Ti5Sn3O (P63/mcm)
functional: r2SCAN+D3(BJ)-ATM
density of states within about 0.4 eV of the Fermi level: 0.654 states/eV per atom

Fe2Co2PtNi3 (Pmm2), neutral Ni on the Co site (Ni_Co) (next to 2 Co, 4 Fe, 4 Ni and 2 Pt), calculated in a cell of 32 atoms
functional: r2SCAN+rVV10
density of states within about 0.4 eV of the Fermi level: 0.608 states/eV per atom
spin polarisation near the Fermi level: -56.70 %
net spin moment of the cell: 48.45 μB
largest spin moment on one atom: 3.268 μB

monoclinic TaTe2 (C2/m)
functional: rVV10
density of states within about 0.4 eV of the Fermi level: 0.422 states/eV per atom
shear modulus (Hill average): 24.44 GPa
Young's modulus (Hill average): 61.33 GPa
Poisson's ratio (Hill average): 0.255

AuAl (Cmcm), Cd incorporated on the Al sublattice (Cd_Al), site fraction 1/12
functional: HSE06
density of states within about 0.4 eV of the Fermi level: 0.228 states/eV per atom